Simulation summary

Hf5S6Se4 (space group P-3m1, no. 164), P-3m1 ordering, 20% unlike pairs / LDA (remark: doubtful: it includes the strain energy of another functional's geometry) / energy relative to the P3m1 ordering 0.005 meV/atom
hafnium tantalum niobium carbide HfTaNbC3 (space group P-3m1, no. 164), P-3m1 ordering, 33% unlike pairs / PW91 (remark: doubtful: it includes the strain energy of another functional's geometry) / energy relative to the P3m1 ordering 3.577 meV/atom
WTeMoO9 (space group P-3m1, no. 164), P-3m1 ordering, 0% unlike pairs / PET-OMat-S (machine-learned potential) / energy relative to the P3m1 ordering -1.469 meV/atom
In4Se3S (space group P-3m1), P-3m1 order with 17% unlike pairs / HSE06 (remark: doubtful: it includes the strain energy of another functional's geometry) / energy relative to the P3m1 ordering 0.032 meV/atom
Ga4Te3Se (space group P-3m1), P-3m1 order with 0% unlike pairs / r2SCAN+D3(BJ) / energy relative to the P3m1 ordering 0.044 meV/atom
HfTiVN3 (space group P-3m1), P-3m1 order with 33% unlike pairs / PBE (remark: doubtful: it includes the strain energy of another functional's geometry) / energy relative to the P3m1 ordering -1.630 meV/atom
W2S3Se (space group P-6m2, no. 187), P-6m2 ordering, 20% unlike pairs / GFN1-xTB (tight binding) / energy relative to the P3m1 ordering 3.633 meV/atom
Sn3S2Se4 (space group P-3m1, no. 164), P-3m1 ordering, 33% unlike pairs / PBE+D3(BJ) / energy relative to the P3m1 ordering 0.358 meV/atom
MoSSe (space group P-3m1, no. 164) / PET-OMAD-S+D3(BJ) (machine-learned potential) / energy relative to the P3m1 ordering 1.967 meV/atom
scandium aluminum nitride ScAlN2 (space group Pmn21, no. 31), Pm ordering, 50% unlike pairs / PBEsol (remark: doubtful: it includes the strain energy of another functional's geometry) / energy relative to the P3m1 ordering -54.22 meV/atom
Cr2Mo2CN3 (space group P-6m2, no. 187), P-6m2 ordering, 20% unlike pairs / r2SCAN (remark: doubtful: it includes the strain energy of another functional's geometry) / energy relative to the P3m1 ordering -0.156 meV/atom
HfMoN2 (space group P-3m1), P-3m1 order with 25% unlike pairs / LDA (remark: doubtful: it includes the strain energy of another functional's geometry) / energy relative to the P3m1 ordering -13.60 meV/atom